Relaxed structures from a DFT study of Ga on In's site at the P core of the 30° Shockley partial in InP (F-43m)

They can include metastable forms and reference structures, such as a clean host or a free molecule. Learned potentials proposed many of the starting structures, and made any amorphous part.

The defect in the dipole's cell (GaIn287P288, charge -2), relaxed in r2SCAN:
576
Lattice="22.3452 -20.4671 0.9988 21.172 20.4671 -0.9253 0 0 16.707" pbc="T T T"
P 13.009 9.784 -0.405
In 27.552 7.221 -0.256
P 27.52 9.777 -0.257
In 15.437 10.627 -0.275
In 29.915 10.649 -0.34
P 17.885 6.35 -0.224
P 25.147 6.374 -0.196
In 20.303 7.206 -0.191
P 20.283 9.766 -0.206
In 22.695 10.62 -0.202
P 15.468 13.19 -0.249
P 22.701 13.179 -0.162
In 17.892 14.04 -0.171
In 25.107 14.033 -0.197
In 17.95 3.79 -0.146
In 25.221 3.818 -0.136
P 17.967 16.598 -0.076
P 25.137 16.588 -0.112
In 20.391 17.467 -0.054
Ga 15.814 0.426 0.028
In 22.938 0.414 0.022
P 13.626 -0.432 0.132
In 27.996 -2.98 0.233
In 13.57 -3 0.289
P 30.529 -7.225 0.39
P 32.976 -3.74 0.367
In 11.19 -6.552 0.485
In 32.951 -6.322 0.483
P 11.249 -4.034 0.492
P 8.749 -7.276 0.621
In 6.356 -3.007 0.74
In 35.417 -2.928 0.85
P 6.418 -0.444 0.871
In 4.08 0.467 0.995
P 42.964 -0.441 1.102
In 40.569 0.424 1.168
P 4.409 3.003 1.245
P 35.62 -0.394 1.28
In 6.864 3.832 1.307
P 6.923 6.391 1.419
In 35.926 3.885 1.519
P 10.009 -0.635 1.629
P 35.969 6.437 1.559
In 9.363 7.208 1.616
P 11.896 2.924 1.719
P 33.521 3.125 1.689
In 31.148 7.287 1.703
P 31.134 9.833 1.731
In 11.799 10.67 1.664
In 14.322 3.785 1.836
P 14.255 6.351 1.755
P 28.764 6.386 1.827
P 16.656 9.779 1.823
In 26.315 10.627 1.838
In 28.828 3.825 1.888
P 21.528 6.374 1.904
In 16.67 7.219 1.85
In 23.938 7.222 1.892
P 23.908 9.779 1.883
In 19.075 10.627 1.88
P 19.095 13.187 1.919
P 26.312 13.183 1.876
In 21.509 14.042 1.935
P 31.263 -0.454 1.976
P 16.876 -0.373 2.048
P 19.192 2.977 1.961
P 26.429 2.969 1.957
In 21.602 3.82 1.97
P 21.571 16.601 2.03
In 23.982 17.468 2.002
P 24.172 -0.441 2.108
In 12.28 0.418 2.127
In 19.306 0.427 2.106
In 26.573 0.414 2.071
P 19.529 -17.483 2.298
In 21.936 -16.618 2.251
P 22.004 -14.059 2.336
In 24.421 -13.209 2.341
In 21.994 -6.389 2.338
P 21.926 -3.835 2.262
In 24.34 -2.992 2.268
In 17.087 -2.935 2.269
In 33.508 0.658 2.333
In 17.2 -13.192 2.398
P 17.201 -10.638 2.426
P 24.443 -10.649 2.371
In 19.608 -9.789 2.376
In 26.866 -9.806 2.415
P 19.582 -7.232 2.357
P 26.855 -7.246 2.384
In 14.757 -6.398 2.445
P 14.712 -3.842 2.402
P 29.231 -3.837 2.355
In 31.653 -2.952 2.393
In 29.279 -6.395 2.459
In 9.977 -3.097 2.478
P 31.728 -10.682 2.559
In 12.378 -9.816 2.566
P 12.362 -7.266 2.609
P 34.165 -7.22 2.599
In 7.54 -6.433 2.717
In 36.599 -6.4 2.828
P 7.572 -3.882 2.778
In 7.85 0.427 2.807
P 36.66 -3.84 2.92
In 39.107 -3.01 3.019
P 2.982 -0.439 3.099
P 39.371 -0.459 3.238
In 0.593 0.436 3.16
In 36.98 0.373 3.35
P 8.14 2.93 3.377
P 37.098 2.958 3.572
P 10.588 6.31 3.725
In 34.775 7.269 3.665
In 10.598 3.725 3.751
In 32.38 3.985 3.805
P 32.346 6.514 3.795
In 13.011 7.197 3.827
P 13.013 9.776 3.768
In 29.927 10.658 3.831
In 27.557 7.236 3.916
P 27.527 9.792 3.918
In 15.434 10.633 3.901
P 15.458 13.198 3.928
P 15.534 2.974 3.981
P 30.036 2.967 3.963
In 17.958 3.819 4.032
In 25.22 3.82 4.038
P 17.893 6.376 3.953
P 25.153 6.378 3.978
In 20.311 7.222 3.987
P 20.291 9.78 3.97
In 22.704 10.633 3.975
P 22.719 13.192 4.013
In 17.883 14.04 4.01
In 25.129 14.051 3.979
In 30.122 0.386 4.106
P 22.818 2.969 4.066
P 17.947 16.598 4.113
P 25.197 16.613 4.061
In 20.368 17.463 4.127
P 27.73 -0.451 4.196
P 20.554 -0.433 4.187
In 15.664 0.426 4.188
In 22.955 0.417 4.179
P 23.131 -17.473 4.337
In 25.553 -16.612 4.34
In 20.711 -2.982 4.34
In 18.317 -16.628 4.396
P 25.629 -14.054 4.434
In 20.795 -13.206 4.43
P 23.206 -7.24 4.434
In 18.371 -6.373 4.439
P 18.303 -3.814 4.356
P 25.562 -3.844 4.377
In 27.983 -2.994 4.419
P 13.231 -0.435 4.358
P 18.388 -14.065 4.473
In 28.056 -13.208 4.499
P 20.81 -10.645 4.462
P 28.091 -10.645 4.515
In 16.003 -9.796 4.526
In 23.226 -9.798 4.456
P 15.976 -7.245 4.517
In 25.626 -6.4 4.461
P 32.991 -3.729 4.542
In 13.481 -2.982 4.471
P 13.603 -10.655 4.622
In 30.521 -9.795 4.628
P 30.533 -7.22 4.567
In 11.118 -6.356 4.671
In 32.955 -6.314 4.658
P 11.065 -3.767 4.69
P 8.737 -7.257 4.796
In 6.441 -2.998 4.908
In 35.457 -2.971 5.022
P 6.747 -0.44 4.998
In 4.302 0.427 5.136
In 33.594 0.652 5.131
P 42.885 -0.443 5.289
In 40.495 0.428 5.37
P 4.446 2.983 5.412
P 35.841 -0.471 5.485
In 6.887 3.817 5.462
P 6.936 6.38 5.582
In 35.954 3.894 5.678
P 35.978 6.443 5.741
In 9.37 7.206 5.784
In 11.801 10.667 5.836
P 11.847 2.883 5.925
P 33.566 3.103 5.863
P 14.237 6.358 5.947
In 31.14 7.296 5.901
P 31.129 9.839 5.912
In 14.276 3.792 6.044
In 28.815 3.829 6.03
P 28.758 6.389 5.999
In 16.661 7.217 6.029
P 16.654 9.779 5.998
In 26.313 10.621 6.016
P 19.195 2.975 6.132
P 26.419 2.969 6.131
In 21.605 3.82 6.146
P 21.531 6.375 6.079
In 23.941 7.22 6.067
P 23.906 9.776 6.059
In 19.075 10.626 6.056
P 19.099 13.186 6.091
P 26.303 13.174 6.059
In 21.513 14.044 6.107
P 31.469 -0.382 6.181
P 21.579 16.602 6.194
In 23.989 17.478 6.159
P 16.96 -0.431 6.26
P 24.136 -0.444 6.294
In 19.357 0.424 6.266
In 26.53 0.414 6.268
In 21.921 -16.613 6.429
P 21.918 -3.834 6.444
In 17.1 -2.98 6.447
In 24.332 -2.993 6.449
P 19.512 -17.48 6.475
P 21.998 -14.054 6.513
In 24.415 -13.197 6.519
P 24.444 -10.639 6.547
P 19.575 -7.224 6.535
In 21.989 -6.389 6.518
P 14.711 -3.857 6.531
P 29.259 -3.813 6.529
In 17.207 -13.188 6.575
P 17.203 -10.634 6.611
In 19.608 -9.782 6.553
In 26.869 -9.796 6.595
P 26.865 -7.234 6.561
In 14.758 -6.41 6.603
In 29.291 -6.377 6.636
In 31.683 -2.908 6.569
In 12.096 0.392 6.553
P 31.731 -10.684 6.733
In 12.376 -9.825 6.703
P 12.361 -7.277 6.698
P 34.163 -7.222 6.775
In 7.531 -6.45 6.906
In 9.93 -3.09 6.916
In 36.597 -6.404 7.017
P 7.533 -3.905 7
P 36.648 -3.845 7.128
In 39.088 -2.996 7.208
P 3.008 -0.426 7.189
In 7.689 0.445 7.234
In 0.612 0.436 7.277
P 39.313 -0.442 7.461
In 36.921 0.453 7.605
P 8.091 2.966 7.58
P 9.936 -0.628 7.756
P 37.1 3.008 7.762
In 34.761 7.28 7.841
In 10.565 3.742 7.94
P 10.578 6.323 7.906
P 13.009 9.788 7.949
In 32.365 3.901 7.953
P 32.353 6.455 7.961
In 13 7.214 8.012
In 29.91 10.642 8.013
P 29.999 2.999 8.128
P 17.9 6.386 8.128
In 27.551 7.217 8.098
P 20.289 9.781 8.148
P 27.516 9.773 8.097
In 15.437 10.63 8.079
P 15.469 13.193 8.105
In 30.173 0.451 8.21
P 15.563 2.971 8.151
P 22.815 2.966 8.246
In 17.973 3.834 8.203
In 25.22 3.817 8.218
P 25.146 6.372 8.158
In 20.317 7.226 8.163
In 22.701 10.628 8.151
P 22.703 13.184 8.192
In 17.893 14.041 8.182
In 25.108 14.035 8.156
P 25.135 16.59 8.242
P 27.776 -0.434 8.343
P 17.968 16.6 8.278
In 20.392 17.468 8.299
P 20.529 -0.431 8.394
In 15.857 0.437 8.388
In 22.935 0.413 8.376
P 23.136 -17.474 8.5
In 25.56 -16.614 8.498
In 20.698 -2.982 8.522
P 13.519 -0.484 8.49
In 18.33 -16.617 8.582
P 25.632 -14.056 8.598
In 20.798 -13.198 8.609
P 20.814 -10.637 8.639
In 23.229 -9.793 8.634
P 23.21 -7.235 8.611
In 18.361 -6.383 8.626
In 25.631 -6.392 8.636
P 18.29 -3.826 8.555
P 25.571 -3.835 8.551
In 13.549 -3.036 8.644
In 27.993 -2.979 8.587
P 18.393 -14.057 8.653
In 28.063 -13.222 8.666
P 28.092 -10.655 8.689
In 15.985 -9.794 8.704
P 15.955 -7.239 8.697
P 30.53 -7.226 8.744
P 32.978 -3.743 8.721
P 13.575 -10.631 8.8
In 30.521 -9.801 8.804
In 11.179 -6.566 8.838
In 32.953 -6.325 8.837
P 11.226 -4.051 8.848
P 8.74 -7.285 8.974
In 6.351 -3.004 9.094
In 35.418 -2.929 9.204
P 6.396 -0.442 9.23
In 4.063 0.468 9.349
P 42.965 -0.44 9.455
In 40.571 0.424 9.521
P 35.622 -0.395 9.634
P 4.405 3.004 9.599
In 6.861 3.831 9.661
P 6.923 6.39 9.773
In 35.927 3.885 9.873
P 35.969 6.437 9.912
P 9.974 -0.639 10.008
P 33.522 3.126 10.043
In 9.364 7.205 9.971
In 11.8 10.666 10.023
P 11.894 2.919 10.073
P 14.249 6.377 10.12
In 31.146 7.285 10.057
P 31.132 9.83 10.085
In 14.306 3.818 10.206
In 28.826 3.823 10.242
P 28.763 6.384 10.181
In 16.672 7.225 10.207
In 23.939 7.222 10.247
P 16.657 9.784 10.178
P 23.907 9.778 10.237
In 19.076 10.631 10.235
In 26.315 10.625 10.193
P 26.308 13.181 10.229
P 31.263 -0.454 10.329
P 19.189 2.974 10.311
P 26.428 2.968 10.311
In 21.599 3.82 10.324
P 21.529 6.375 10.258
P 19.095 13.19 10.274
In 21.509 14.043 10.29
In 26.566 0.413 10.426
P 21.57 16.602 10.385
In 23.982 17.469 10.357
P 24.162 -0.44 10.469
In 12.248 0.409 10.497
In 19.341 0.424 10.492
In 21.936 -16.617 10.603
P 21.921 -3.832 10.618
In 24.337 -2.991 10.624
P 16.941 -0.424 10.559
P 19.529 -17.483 10.652
P 22.004 -14.057 10.687
In 24.422 -13.208 10.693
P 24.443 -10.648 10.723
In 19.606 -9.783 10.731
P 19.576 -7.224 10.716
P 26.855 -7.245 10.736
In 21.99 -6.387 10.693
P 29.231 -3.837 10.707
In 17.101 -2.975 10.653
In 31.653 -2.953 10.745
In 33.508 0.658 10.684
In 17.2 -13.191 10.751
P 17.201 -10.637 10.78
In 26.866 -9.806 10.768
In 14.753 -6.406 10.799
In 29.279 -6.395 10.812
P 14.711 -3.852 10.757
In 9.966 -3.102 10.836
P 31.729 -10.685 10.914
In 12.376 -9.821 10.92
P 12.358 -7.272 10.961
P 34.166 -7.222 10.955
In 7.536 -6.436 11.07
P 7.562 -3.887 11.132
In 36.6 -6.401 11.183
In 7.827 0.427 11.167
P 36.661 -3.84 11.274
In 39.108 -3.01 11.373
P 2.977 -0.438 11.458
In 0.588 0.436 11.517
P 39.373 -0.46 11.592
In 36.982 0.373 11.704
P 8.134 2.929 11.733
P 37.098 2.958 11.925
In 34.775 7.269 12.019
In 10.595 3.72 12.104
P 10.588 6.306 12.083
P 32.346 6.514 12.149
P 13.012 9.773 12.131
In 32.38 3.986 12.159
In 13.01 7.193 12.2
In 29.927 10.656 12.185
P 15.532 2.965 12.334
P 30.036 2.966 12.316
P 17.892 6.371 12.307
P 25.152 6.377 12.333
In 20.309 7.219 12.341
In 27.556 7.235 12.271
P 20.29 9.778 12.324
P 27.526 9.791 12.272
In 15.434 10.631 12.259
In 22.703 10.631 12.329
P 15.458 13.196 12.284
In 25.128 14.05 12.333
P 22.815 2.968 12.419
In 17.955 3.814 12.384
In 25.217 3.82 12.391
P 22.719 13.191 12.367
In 17.883 14.039 12.365
P 25.195 16.611 12.416
P 27.73 -0.452 12.548
In 30.121 0.386 12.458
P 17.947 16.597 12.468
In 20.367 17.462 12.482
P 20.551 -0.434 12.583
In 15.661 0.423 12.63
In 22.953 0.416 12.551
P 23.128 -17.472 12.69
In 18.317 -16.628 12.749
In 25.55 -16.611 12.694
P 25.562 -3.845 12.729
In 20.712 -2.984 12.703
P 13.226 -0.441 12.719
P 18.388 -14.065 12.826
P 25.628 -14.053 12.787
In 20.795 -13.206 12.782
P 20.81 -10.645 12.814
In 23.226 -9.799 12.809
P 23.206 -7.241 12.787
In 18.371 -6.374 12.81
In 25.626 -6.401 12.813
P 18.303 -3.815 12.751
In 13.481 -2.989 12.823
In 27.983 -2.995 12.771
In 28.055 -13.208 12.852
P 28.09 -10.645 12.868
In 16.003 -9.797 12.88
P 15.976 -7.246 12.872
P 30.533 -7.221 12.92
P 32.991 -3.729 12.894
P 13.603 -10.655 12.976
In 30.52 -9.795 12.981
In 11.117 -6.361 13.023
In 32.955 -6.314 13.012
P 11.065 -3.773 13.041
P 8.735 -7.259 13.15
In 6.439 -3 13.263
In 35.457 -2.971 13.375
P 6.74 -0.441 13.359
In 4.298 0.428 13.494
In 33.594 0.651 13.484
P 42.885 -0.444 13.647
In 40.495 0.427 13.726
P 35.841 -0.471 13.837
P 4.443 2.984 13.765
In 6.884 3.818 13.815
P 6.933 6.381 13.936
In 35.953 3.894 14.031
P 35.978 6.443 14.095
In 9.367 7.207 14.139
P 33.566 3.103 14.215
In 11.798 10.67 14.193
P 11.851 2.882 14.282
P 14.242 6.326 14.314
In 31.14 7.298 14.255
P 31.13 9.841 14.266
In 14.294 3.75 14.422
In 28.815 3.831 14.383
P 21.528 6.371 14.433
P 28.758 6.391 14.353
In 16.659 7.204 14.386
In 23.938 7.219 14.421
P 16.653 9.768 14.353
P 23.906 9.775 14.413
In 19.073 10.62 14.411
In 26.313 10.621 14.37
P 19.098 13.181 14.446
P 26.305 13.175 14.413
P 31.468 -0.382 14.532
P 19.19 2.972 14.485
P 26.419 2.969 14.484
In 21.601 3.816 14.499
In 21.511 14.041 14.461
P 21.578 16.6 14.549
In 23.988 17.476 14.514
In 19.318 0.424 14.65
In 26.536 0.415 14.623
P 24.146 -0.446 14.654
P 19.511 -17.48 14.829
In 21.92 -16.614 14.783
P 21.924 -3.838 14.801
In 24.336 -2.996 14.804
In 17.086 -2.95 14.831
P 16.892 -0.385 14.766
P 21.998 -14.055 14.865
In 17.208 -13.189 14.928
In 24.414 -13.199 14.872
P 24.444 -10.64 14.9
In 19.61 -9.788 14.909
In 26.868 -9.796 14.948
P 19.58 -7.232 14.895
P 26.865 -7.234 14.913
In 21.993 -6.392 14.873
P 14.71 -3.857 14.886
P 29.259 -3.814 14.881
In 31.683 -2.908 14.922
In 12.14 0.404 14.924
P 17.204 -10.635 14.965
In 14.76 -6.41 14.959
In 29.291 -6.377 14.988
P 31.729 -10.684 15.087
In 12.377 -9.824 15.057
P 12.363 -7.276 15.051
P 34.162 -7.221 15.129
In 7.534 -6.449 15.26
In 9.939 -3.096 15.267
In 36.596 -6.404 15.371
P 7.539 -3.902 15.353
P 36.647 -3.845 15.482
P 3.01 -0.428 15.548
In 39.087 -2.996 15.562
In 0.614 0.435 15.634
In 7.708 0.449 15.582
P 39.311 -0.442 15.815
P 8.095 2.969 15.931
In 36.919 0.453 15.958
P 9.968 -0.624 16.089
P 37.1 3.008 16.115
In 34.762 7.281 16.194
In 10.569 3.745 16.294
In 32.365 3.902 16.306
P 10.578 6.325 16.259
P 32.353 6.456 16.315
In 13.003 7.208 16.366
P 15.572 2.816 16.521
P 29.999 3 16.481
In 30.176 0.452 16.562
P 22.815 2.967 16.598
P 20.535 -0.434 16.746
P 27.782 -0.434 16.696
P 23.136 -17.474 16.855
In 18.33 -16.618 16.936
In 25.559 -16.615 16.853
P 18.294 -3.828 16.91
P 25.576 -3.837 16.904
In 20.701 -2.984 16.875
P 18.393 -14.058 17.007
P 25.63 -14.057 16.952
In 20.799 -13.202 16.963
In 28.061 -13.221 17.02
P 28.091 -10.654 17.042
P 20.817 -10.643 16.993
In 23.231 -9.796 16.988
P 23.214 -7.238 16.965
In 18.362 -6.385 16.981
In 25.634 -6.394 16.99
In 15.986 -9.794 17.057
P 15.957 -7.238 17.052
P 13.576 -10.63 17.154
In 30.518 -9.8 17.157
